DFT results

We ran HISS on a vacancy on the Hf sublattice in ferroelectric orthorhombic HfO2 (spin magnetic moments of 1 and 0 μB in charge states -3 and -4, respectively, metastable in charge state -4) (remark: one charge is never the lowest (negative U); from an extrapolated curve; such barriers missed their lab check, and real ones can be far lower) and found that its E_b,p (classical, CC diagram, q = -4 before capture) is 0.13 eV. When interstitial Ir in beta-Si3N4 (spin magnetic moments of 1 and 0 μB in charge states -2 and -3, respectively, metastable in charge state -2) is calculated with HSE06 (remark: one charge is never the lowest (negative U); the carrier changes its orbital on the way; from an extrapolated curve; such barriers missed their lab check, and real ones can be far lower), the E_b,p (classical, CC diagram, q = -3 before capture) is 2.30 eV. We ran HISS on a Co-for-Si substitution in 4H-SiC (Si(h) site, total magnetization 1 μ_B (q = 0) and 2 μ_B (q = -1), metastable structure at q = -1) (remark: from an extrapolated curve; such barriers missed their lab check, and real ones can be far lower) and found that its E_b,p (classical, CC diagram, q = -1 before capture) is 0.90 eV. When an As-for-Ga substitution in wurtzite GaN (μ_tot(q = +1) = 1 μB, μ_tot(q = 0) = 0 μB) is calculated with r2SCAN (remark: one charge is never the lowest (negative U); one vibration describes it poorly; such barriers missed their lab check, and real ones can be far lower), the height of the crossing point above the initial-state minimum in the configuration coordinate diagram, electron capture at q = +1 is 0.07 eV. When interstitial N in β-Ga2O3 (spin magnetic moments of 2 and 1 μB in charge states +1 and 0, respectively, metastable in charge state +1) is calculated with HSE06 (remark: the host also self-traps holes; such barriers missed their lab check, and real ones can be far lower), the E_b,p (classical, CC diagram, q = 0 before capture) is 0.16 eV and the hole capture barrier from Marcus theory (initial charge state 0) is 0.09 eV. When P on Si's site next to a vacancy of O in alpha-quartz SiO2 [P3221] (net spin 0 μB at charge +3 and 1 μB at charge +2, in a metastable form at charge +3) is calculated with DD-r2SCAN (remark: the pair isn't bound at some charges; an unsure charge correction; the carrier changes its orbital on the way; from an extrapolated curve; such barriers missed their lab check, and real ones can be far lower), the height of the crossing point above the initial-state minimum in the configuration coordinate diagram, electron capture at q = +3 is 1.56 eV. When a Zn antisite on the Ga site in InGaZnO4 [P2/m, No. 10] (cation-ordered cell, M = 2 μB at charge +1, M = 1 μB at charge 0, metastable structure in charge state +1) is calculated with HSE06 (remark: from an extrapolated curve; such barriers missed their lab check, and real ones can be far lower), the height of the crossing point above the initial-state minimum in the configuration coordinate diagram, electron capture at q = +1 is 1.57 eV, the Marcus barrier for electron capture in charge state +1 is 1.68 eV, the E_b,p (classical, CC diagram, q = 0 before capture) is 0.15 eV and the hole capture barrier from Marcus theory (initial charge state 0) is 0.17 eV. We ran r2SCAN on an In-vacancy complex in diamond cubic Si [Fd-3m, No. 227] (μ_tot(q = +1) = 0 μB, μ_tot(q = 0) = 1 μB) (remark: it has rearranged away from the named sites; such barriers missed their lab check, and real ones can be far lower) and found that its E_b,p (classical, CC diagram, q = 0 before capture) is 0.33 eV and its hole capture barrier from Marcus theory (initial charge state 0) is 0.29 eV.